Compound	Case	Theory	Remark	Gallium-71 quadrupolar coupling C_Q [MHz]
amorphous InGaZnO4 of low density (5.53 g/cm³)	Ga atom (bonded to 4 O; 3.84 Å from the defect) at interstitial H (charge -1; as a hydroxyl; nearest metals Ga at 2.4 Å, Zn at 2.5 Å, Zn at 2.5 Å, Zn at 2.9 Å and Ga at 3.1 Å)	HSE06 on r2SCAN geometries	such values missed their lab check; a learned potential made the glass; it may ionize in a larger cell; metals trap two of the electrons, and in HSE06 such forms are almost never as stable as charge +1; includes a lasting rearrangement of the glass; the sign means little, as η is near 1	13.8
amorphous Ga2O3	Ga atom (bonded to 5 O; 2.28 Å from the defect) at interstitial H (charge -1; as H on metal; nearest metals Ga at 1.6 Å, Ga at 2.3 Å, Ga at 2.6 Å, Ga at 2.7 Å and Ga at 3.1 Å)	LAK on r2SCAN geometries	such values missed their lab check; a learned potential made the glass; usually not the lowest form at this charge; includes a lasting rearrangement of the glass	-16.3